{"formula": "FeCoB", "sg": "P4/mbm", "case": "(001) surface", "xc": "r2SCAN", "γ_surf [J/m^2]": 2.93}
{"formula": "Ca4Ga4Al2O12(O2)", "sg": "C2, monoclinic", "xc": "derived from HSE06, and from the study of self-trapping (r2SCAN, with the carrier's self-interaction removed), with any spin-orbit correction", "theoretical band gap (including any spin-orbit correction) minus the self-trapped hole level depth [eV]": 1.58}
{"formula": "LiCaLu31O46", "sg": "P1", "case": "(111) surface", "xc": "r2SCAN", "γ_surf [J/m^2]": 1.13}
{"formula": "Ta2O5", "sg": "P63/mmc", "case": "(10-10) surface", "xc": "r2SCAN", "ionisation energy [eV]": 7.50}
{"formula": "HgZn11Ga2Al2S16Cl4", "sg": "P-4, tetragonal", "xc": "r2SCAN+rVV10", "rigidity modulus [GPa]": 22, "E [GPa]": 54}
{"formula": "Ti2PtB3", "sg": "P-3m1", "xc": "r2SCAN", "atomic volume [Å3/atom]": 10.4}
{"formula": "NiRhTaTe2", "sg": "Pnma", "xc": "r2SCAN", "atomic volume [Å3/atom]": 21.3}
{"formula": "Nb4AlC3 (niobium aluminum carbide)", "sg": "P63/mmc, hexagonal", "lab value": "shear modulus = 127 GPa (413 MAX phase), Young's modulus = 306 GPa (413 MAX phase)", "xc": "r2SCAN", "rigidity modulus [GPa]": 154, "E [GPa]": 376}
{"formula": "Al4TaN5", "sg": "P3m1", "xc": "r2SCAN", "net magnetic moment μ [μ_B/atom]": 0.00}
{"formula": "Sc6Ta3C8Br", "sg": "P-3m1", "xc": "r2SCAN", "γ (most stable face and termination) [J/m^2]": 0.29, "Φ (lowest-energy face, lowest-energy termination) [eV]": 4.31}
{"formula": "LaOs2GeSi", "sg": "I4mm, tetragonal", "xc": "r2SCAN", "mean energy for a set of vacant lattice sites [eV]": 2.56}
{"formula": "Co4NiPt4 intermetallic", "sg": "C2/m, monoclinic", "xc": "r2SCAN", "atomic volume [Å3/atom]": 13.1}